We ran LAK with a full core hole on r2SCAN geometries on an O atom (of a hydroxyl; neighbours Ga at 1.92 Å (which has 4 O), Zn at 2.16 Å (5 O); H at 0.975 Å; 0.97 Å from the defect) at interstitial H (charge +1; as a hydroxyl; nearest metals Ga at 2.3 Å, Zn at 2.4 Å, Zn at 2.6 Å, In at 2.8 Å and In at 2.8 Å) in amorphous form of InGaZnO4 (remark: such values missed their lab check; a learned potential made the glass; includes a lasting rearrangement of the glass) and found that its defect-induced shift of the same atom's O K-edge onset is 1.88 eV and its ΔE_centroid (O K-edge XAS, relative to the same atom without the defect) is 1.19 eV.
When an O atom (of a hydroxyl; neighbours Zn at 2.01 Å (which has 4 O), Zn at 2.09 Å (5 O), In at 2.21 Å (6 O); H at 0.974 Å; 0.97 Å from the defect) at interstitial H (charge +1; as a hydroxyl; nearest metals Zn at 2.3 Å, Zn at 2.5 Å, Zn at 2.5 Å, In at 2.6 Å and Ga at 2.7 Å) in amorphous oxide with a metal composition of In:Ga:Zn = 1:1:4 is calculated with r2SCAN with half a core hole (remark: such values missed their lab check; a learned potential made the glass), the defect-induced shift of the same atom's O K-edge onset is 2.03 eV and the ΔE_centroid (O K-edge XAS, relative to the same atom without the defect) is 1.48 eV.
We ran r2SCAN with a full core hole on an O atom (of a hydroxyl; neighbours Ga at 1.99 Å (which has 5 O), Ga at 2.00 Å (4 O), In at 2.44 Å (6 O); H at 0.970 Å; 0.97 Å from the defect) at interstitial H (charge +1; as a hydroxyl; nearest metals Ga at 2.5 Å, Ga at 2.6 Å, In at 2.9 Å, In at 3.3 Å and Zn at 3.5 Å) in amorphous oxide with a metal composition of In:Ga:Zn = 1:3:2 (remark: such values missed their lab check; a learned potential made the glass) and found that its defect-induced shift of the same atom's O K-edge onset is 1.88 eV and its ΔE_centroid (O K-edge XAS, relative to the same atom without the defect) is 0.72 eV.
When an O atom (neighbours In at 2.03 Å (which has 4 O), In at 2.15 Å (5 O), In at 2.36 Å (6 O); 1.37 Å from the defect) at an O vacancy (charge +2; the missing O was bonded to 3 In; nearest metals In at 2.1 Å, In at 2.3 Å, In at 2.5 Å, In at 2.9 Å and In at 3.4 Å) in amorphous oxide with a metal composition of In:Ga:Zn = 10:1:1 is calculated with LAK with a full core hole on r2SCAN geometries (remark: such values missed their lab check; a learned potential made the glass), the defect-induced shift of the same atom's O K-edge onset is -0.91 eV and the ΔE_centroid (O K-edge XAS, relative to the same atom without the defect) is -0.63 eV.
When an O atom (neighbours Zn at 1.96 Å (which has 4 O), Zn at 1.99 Å (4 O), In at 2.05 Å (5 O); 3.53 Å from the defect) at an O vacancy (charge 0; the missing O was bonded to 2 In and 1 Ga; nearest metals Ga at 1.5 Å, In at 1.8 Å, Zn at 3.2 Å, In at 3.3 Å and Zn at 3.4 Å) in amorphous oxide with a metal composition of In:Ga:Zn = 5:1:6 is calculated with r2SCAN with half a core hole (remark: such values missed their lab check; a learned potential made the glass; includes a lasting rearrangement of the glass), the defect-induced shift of the same atom's O K-edge onset is 0.37 eV and the ΔE_centroid (O K-edge XAS, relative to the same atom without the defect) is 0.09 eV.
When an O atom (of a hydroxyl; neighbours In at 2.22 Å (which has 6 O), In at 2.28 Å (5 O), In at 2.30 Å (5 O); H at 1.007 Å; 1.01 Å from the defect) at interstitial H (charge +1; as a hydroxyl; nearest metals In at 2.7 Å, Ga at 2.7 Å, In at 2.7 Å, In at 2.8 Å and In at 2.9 Å) in amorphous oxide with a metal composition of In:Ga:Zn = 4:1:1 is calculated with LAK with a full core hole on r2SCAN geometries (remark: such values missed their lab check; a learned potential made the glass), the defect-induced shift of the same atom's O K-edge onset is 2.04 eV and the ΔE_centroid (O K-edge XAS, relative to the same atom without the defect) is 1.04 eV.
When an O atom (of a hydroxyl; neighbours In at 2.27 Å (which has 6 O), In at 2.28 Å (6 O), In at 2.62 Å (6 O); H at 0.972 Å; 0.97 Å from the defect) at interstitial H (charge +1; as a hydroxyl; nearest metals In at 2.6 Å, In at 2.6 Å, In at 3.0 Å, Ga at 3.2 Å and In at 3.8 Å) in amorphous oxide with a metal composition of In:Ga:Zn = 3:1:1 is calculated with LAK with a full core hole on r2SCAN geometries (remark: such values missed their lab check; a learned potential made the glass), the defect-induced shift of the same atom's O K-edge onset is 1.72 eV and the ΔE_centroid (O K-edge XAS, relative to the same atom without the defect) is 0.71 eV.
When an O atom (of a hydroxyl; neighbours Ga at 1.87 Å (which has 4 O), Ga at 1.95 Å (5 O); H at 1.002 Å; 1.0 Å from the defect) at interstitial H (charge +1; as a hydroxyl; nearest metals Ga at 2.4 Å, Ga at 2.4 Å, Ga at 2.7 Å, Ga at 2.7 Å and Ga at 2.7 Å) in amorphous Ga2O3 is calculated with r2SCAN with a full core hole (remark: such values missed their lab check; a learned potential made the glass), the defect-induced shift of the same atom's O K-edge onset is 1.97 eV and the ΔE_centroid (O K-edge XAS, relative to the same atom without the defect) is 0.97 eV.
We ran r2SCAN with a full core hole on an O atom (of a hydroxyl; neighbours Zn at 2.02 Å (which has 4 O), In at 2.29 Å (6 O), Zn at 2.32 Å (5 O); H at 0.970 Å; 0.97 Å from the defect) at interstitial H (charge +1; as a hydroxyl; nearest metals Zn at 2.3 Å, Zn at 2.6 Å, Zn at 2.7 Å, In at 2.8 Å and In at 2.8 Å) in amorphous oxide with a metal composition of In:Ga:Zn = 4:2:3 (remark: such values missed their lab check; a learned potential made the glass) and found that its defect-induced shift of the same atom's O K-edge onset is 1.85 eV and its ΔE_centroid (O K-edge XAS, relative to the same atom without the defect) is 0.68 eV.
We ran r2SCAN with a full core hole on an O atom (neighbours Zn at 1.97 Å (which has 4 O), In at 2.13 Å (5 O), In at 2.22 Å (4 O), In at 2.35 Å (6 O); 2.66 Å from the defect) at an O vacancy (charge 0; the missing O was bonded to 3 In and 1 Ga; nearest metals In at 2.0 Å, In at 2.1 Å, In at 2.3 Å, Ga at 2.6 Å and In at 3.5 Å) in amorphous oxide with a metal composition of In:Ga:Zn = 5:1:3 (remark: such values missed their lab check; a learned potential made the glass; it may ionize in a larger cell) and found that its defect-induced shift of the same atom's O K-edge onset is -0.50 eV and its ΔE_centroid (O K-edge XAS, relative to the same atom without the defect) is -0.33 eV.
When an O atom (neighbours Ga at 1.85 Å (which has 4 O), Ga at 1.93 Å (5 O), In at 2.23 Å (5 O); 2.57 Å from the defect) at an O vacancy (charge 0; the missing O was bonded to 1 In, 1 Ga and 1 Zn; nearest metals Zn at 1.7 Å, In at 1.8 Å, Ga at 2.4 Å, Zn at 2.9 Å and In at 3.2 Å) in amorphous In-Ga-Zn oxide (In:Ga:Zn = 2:1:2) is calculated with LAK with a full core hole on r2SCAN geometries (remark: such values missed their lab check; a learned potential made the glass), the defect-induced shift of the same atom's O K-edge onset is -0.29 eV and the ΔE_centroid (O K-edge XAS, relative to the same atom without the defect) is -0.17 eV.
When an O atom (neighbours Ga at 1.85 Å (which has 4 O), Ga at 1.85 Å (4 O), Ga at 2.04 Å (6 O); 2.68 Å from the defect) at an O vacancy (charge +2; the missing O was bonded to 2 In and 1 Ga; nearest metals In at 2.4 Å, Ga at 2.6 Å, Ga at 2.8 Å, In at 3.0 Å and Ga at 3.2 Å) in amorphous oxide with a metal composition of In:Ga:Zn = 1:2:1 is calculated with r2SCAN with half a core hole (remark: such values missed their lab check; a learned potential made the glass), the defect-induced shift of the same atom's O K-edge onset is 0.11 eV and the ΔE_centroid (O K-edge XAS, relative to the same atom without the defect) is -0.11 eV.